| formula | space group | theory | remark | result |
|---|---|---|---|---|
| AlAsO4 | P3121 | r2SCAN | - | hole mass in the heaviest direction 17.98 mₑ; holes' distance to the next band at their edge 0.28 eV; holes' least distance to the next band, among the states near their edge 0.00 eV; distance from the holes' edge to the other spin's 0.00 eV |
| scandium gallium oxide (ScGaO3) | C2/m, #12 | r2SCAN | - | hole mass in the heaviest direction 10.04 mₑ; holes' distance to the next band at their edge 0.28 eV; holes' least distance to the next band, among the states near their edge 0.22 eV; distance from the holes' edge to the other spin's 0.00 eV |
| Ag2InGaTe2Se2 | C2, #5 | r2SCAN | - | hole mass in the heaviest direction 0.82 mₑ; holes' distance to the next band at their edge 0.03 eV; holes' least distance to the next band, among the states near their edge 0.02 eV; distance from the holes' edge to the other spin's 0.00 eV |
| magnesium aluminum oxide (Mg3Al14O24) | Cm, #8 | r²SCAN+rVV10 | or more | hole mass in the heaviest direction 50 mₑ |
| HfTeO5 | Cc | r2SCAN | or more | hole mass in the heaviest direction 50 mₑ |
| BaAgTeF | P4/nmm, #129 | r²SCAN+rVV10 | - | hole mass in the heaviest direction 41.26 mₑ; holes' distance to the next band at their edge 0.00 eV; holes' least distance to the next band, among the states near their edge 0.00 eV; distance from the holes' edge to the other spin's 0.00 eV |
| Ba3Sn2O7 | I4/mmm | r2SCAN | - | hole mass in the heaviest direction 4.44 mₑ; holes' distance to the next band at their edge 0.14 eV; holes' least distance to the next band, among the states near their edge 0.00 eV; distance from the holes' edge to the other spin's 0.00 eV |
| magnesium niobium oxide (Mg3Nb6O11) | P-3m1, #164 | r2SCAN | - | hole mass in the heaviest direction 4.04 mₑ; holes' distance to the next band at their edge 0.00 eV; holes' least distance to the next band, among the states near their edge 0.00 eV; distance from the holes' edge to the other spin's 0.00 eV |
| silver copper aluminum telluride (AgCuAl2Te4) | I-4, #82 | r2SCAN | - | hole mass in the heaviest direction 0.73 mₑ; holes' distance to the next band at their edge 0.11 eV; holes' least distance to the next band, among the states near their edge 0.04 eV; distance from the holes' edge to the other spin's 0.00 eV |
| strontium aluminum oxide (Sr3Al2O6) | R-3m, #166 | r²SCAN+rVV10 | or more | hole mass in the heaviest direction 50 mₑ |
| CdAu2SnTe2Se2 | C2, #5 | r²SCAN+rVV10 | - | hole mass in the heaviest direction 1.59 mₑ; holes' distance to the next band at their edge 0.61 eV; holes' least distance to the next band, among the states near their edge 0.24 eV; distance from the holes' edge to the other spin's 0.00 eV |
| luzonite Ga3AlAs4 | P-43m, #215 | r²SCAN+rVV10 | - | hole mass in the heaviest direction 0.40 mₑ; holes' distance to the next band at their edge 0.00 eV; holes' least distance to the next band, among the states near their edge 0.00 eV; distance from the holes' edge to the other spin's 0.00 eV |